Simulation summary

| crystal | symmetry | system | method | remark | σ_ideal in hydrostatic tension (true stress, first peak) [GPa] | mean linear engineering strain corresponding to the ideal strength [%] |
|---|---|---|---|---|---|---|
| CdTe | F-43m | in hydrostatic tension | PBEsol | not checked against measurements; in r2SCAN an instability sets in before the peak | 6.26 | 14 |